crystal; system; functional; remark; result
α-cristobalite SiO2(101) with 4.9 single silanols per nm²; "N atom (in C10H29N4Ta; bonded to C and Ta) of reacted Ta(NtBu)(NMe2)3 (turned into C10H29N4Ta (with H2 from the slab, on O)), coverage 0.61 per nm²"; HSE06 ΔSCF on r²SCAN+rVV10 geometries; "not checked against measurements; other products may be lower"; core-level N 1s binding-energy shift (relative to N bonded to C and Ta in gaseous Ta(NtBu)(NMe2)3) 1.16 eV
β-Si3N4; defect pair of a magnesium-for-silicon substitution and a nitrogen vacancy, charge +1, on the N site with 3 Si at 1.73 Å, atom: N with 2 Si at 1.65 to 1.66 Å and 1 Mg at 1.90 Å, 1.9 Å from the defect; r²SCAN ΔSCF; such values missed their lab check; "nitrogen 1s core-electron binding energy minus its value at the same site in the defect-free lattice -1.24 eV; N 1s core-level shift with respect to the site-averaged pristine bulk value -1.14 eV; initial-state N 1s binding-energy shift with respect to the corresponding site in the pristine crystal -1.24 eV; final-state term of the N 1s CLS (referenced to the equivalent site in the defect-free bulk) 0.00 eV"